DFT results

## amorphous InGaZnO4, In atom (neighbours O at 2.07, 2.23, 2.23, 2.23 and 2.25 Å; H at 1.87 Å; nearest metal Ga at 3.02 Å; 1.87 Å from the defect) at interstitial H (charge -1; as H on metal; nearest metals Ga at 1.9 Å, In at 1.9 Å, Ga at 3.2 Å, Ga at 3.2 Å and Ga at 3.4 Å)
HSE06 ΔSCF on r2SCAN geometries results
remark: not checked against measurements; a learned potential made the glass; usually not the lowest form at this charge; includes a lasting rearrangement of the glass; without the cell's charged background, about 0.2 eV higher per unit of positive charge
In 3d XPS binding energy shift vs. the mean over In atoms in the defect-free film: -0.02 eV